PET-OMat-S (machine-learned potential) predicts that Al$_2$GeS(110) surface (space group I$\bar{4}$2d) (slab thickness = 5.9 Å) has a surface energy per unit area of 0.62 J m⁻².
HSE predicts that the (100) surface plane of calcium ruthenium rhodium carbide (CaRuRhC$_2$) (space group I$\bar{4}$m2) (slab thickness = 14.8 Å) (remark: doubtful: it includes the strain energy of another functional's geometry) has a surface energy per unit area of 1.32 J m⁻².
HSE gives the (10$\bar{1}$0) surface plane of silver chromium oxide (Ag$_2$CrO$_2$) (space group P$\bar{3}$m1) (slab thickness = 10.1 Å) (remark: doubtful: it includes the strain energy of another functional's geometry) a surface energy per unit area of 0.97 J m⁻².
GGA-PBEsol gives the (101) surface of TiNb (space group P4/nmm) (11.6 Å film) a surface energy per unit area of 2.28 J m⁻².
LDA gives CaBiO$_2$I(100) surface (space group I4mm) (slab thickness = 4.0 Å) a surface energy per unit area of 0.62 J m⁻².
GGA-PBEsol predicts that the (0001) surface of RhCu3Ga3 (space group P63/m) (4.1 Å film) has a surface energy per unit area of 1.27 J m⁻².
optB88-vdW gives the (11-20) surface of Zr3NbN4 (space group R-3m) (8.0 Å film) (remark: doubtful: it includes the strain energy of another functional's geometry) a surface energy per unit area of 2.84 J m⁻².
HSE predicts that the (110) surface plane of Y$_3$ScIn$_4$ intermetallic (space group P4/mmm) (slab thickness = 7.7 Å) (remark: doubtful: it includes the strain energy of another functional's geometry) has a surface energy per unit area of 0.95 J m⁻².
r2SCAN+D4 predicts that Ba$_2$SiO$_2$S$_2$(010) surface (space group P2$_1$/m) (slab thickness = 15.1 Å) (remark: doubtful: the cell isn't fully relaxed) has a surface energy per unit area of 0.60 J m⁻².
r²SCAN gives the (110) surface plane of Ti$_3$Ta$_2$Ru$_4$Co intermetallic (space group P4mm) (slab thickness = 6.4 Å) a surface energy per unit area of 2.40 J m⁻².
HSE predicts that the (010) surface plane of scandium arsenide (Sc$_3$As$_2$) (space group Pnma) (slab thickness = 5.8 Å) (remark: doubtful: it includes the strain energy of another functional's geometry) has a surface energy per unit area of 1.53 J m⁻².
HSE12 predicts that the (001) surface of CrIr2 (space group Cmcm) (4.2 Å film) (remark: doubtful: it includes the strain energy of another functional's geometry) has a surface energy per unit area of 2.81 J m⁻².
GGA-PBEsol gives the (010) surface plane of Sr$_2$AgZn intermetallic (space group Amm2) (slab thickness = 9.1 Å) a surface energy per unit area of 0.60 J m⁻².
PET-OMat-S+D3(BJ) (machine-learned potential) gives the (11$\bar{2}$0) surface plane of rubidium potassium rhodium chloride (Rb$_2$KRhCl$_6$) (space group P$\bar{3}$m1) (slab thickness = 10.5 Å) a surface energy per unit area of 0.22 J m⁻².
HSE predicts that the (11-20) surface of Sc2AsS (space group R-3m) (5.6 Å film) (remark: doubtful: it includes the strain energy of another functional's geometry) has a surface energy per unit area of 1.27 J m⁻².
MACE-MPA-0 (machine-learned potential) predicts that the (110) surface plane of Fe$_2$CoNi intermetallic (space group Pmmm) (slab thickness = 6.1 Å) has a surface energy per unit area of 2.03 J m⁻².